O_{S} (site 2 of 2) in barium hafnium sulfide BaHf₄S₈ (R3̄m, no. 166) (1 in 16) was studied in HSE, where its density of states within about 0.4 eV of the Fermi level equals 0.282 states/eV per atom.
a (100)-oriented ordered In₀.₈Ga₀.₂As surface (I4̄, no. 82) (19.0 Å film) was studied in r²SCAN, where its electron affinity equals 3.82 eV.
Within GGA-PBEsol, Cu_{Si} in zirconium silicide Zr₂Si (I4/mcm, no. 140) (1 in 8) is found to have a density of states within about 0.4 eV of the Fermi level of 0.745 states/eV per atom.
Within HISS, a (110) slab of tungsten manganese silicide WMn₂Si (Fm3̄m, no. 225) (10.1 Å film) is found to have a net magnetic moment of 0.54 μB per atom.
A (100) slab of magnesium platinum silver oxide Mg₂PtAg₃O₆ (C2/m, no. 12) (7.6 Å film) was studied in mBEEF (remark: doubtful: it includes the strain energy of another functional's geometry), where its surface energy equals 0.88 J/m².
Within HSE, Al₂TeSe₄ (I4/m, no. 87) is found to have a computed widest gap near the Fermi level of 2.297 eV and a computed gap between filled and empty levels of 2.297 eV.
V_{P}× in Sc₈P₃Te₃S (R3̄m, no. 166) (30-atom cell, from the pure elements) was studied in HSE (remark: doubtful: it includes the strain energy of another functional's geometry), where its formation energy equals 4.34 eV.
the Pd-Au-Cu compound Pd₅Au₂Cu (Pbam, no. 55) was studied in HSE12s, where its density of states within about 0.4 eV of the Fermi level equals 0.521 states/eV per atom.